Simulation summary

compound; symmetry; case; theory; result
hexagonal HfSe₂Te₂W; P6̄m2; -; r2SCAN meta-GGA; DOS within ~0.2 eV of E_F 0.603 states/eV per atom
Ge3Hf3N8; Pm; -; DFT (PBEsol); "ρ_calc 7.067 g/cm³; mean nearest-neighbour distance 1.911 angstrom; lattice constant a 8.293 angstrom; lattice parameter b 3.265 angstrom; c-axis length 8.334 angstrom; conventional-cell β 115.7 deg"
monoclinic GaInN₂; Cm; -2.25% (010) biaxial strain; MACE-MPA-0 (machine-learned potential); "elastic strain energy 11.20 meV atom⁻¹; average in-plane normal stress (+ tensile, − compressive) -5.794 GPa"
tetragonal LaNb₂O₈Sc; I4̄; -; AM05; V/N 12.3 A^3/atom
tetragonal NaNb₂O₆Sc; P4/mmm; -; MACE-MPA-0 (machine-learned potential); V/N 12.8 A^3/atom
monoclinic SSeW; Pm; -1.2% (001) biaxial strain; PBE+D3(BJ); "longest S bond length in the first coordination shell 2.411 angstrom; lattice strain perpendicular to the (001) planes 0.437 %"
calcite-type scandium borate; -; -; MACE-MPA-0 (machine-learned potential); formation energy from the elements -3.18 eV/atom
monoclinic O₆Si₂Sn; C2; -; rigid-ion Morse (force field); V/N 14.8 A^3/atom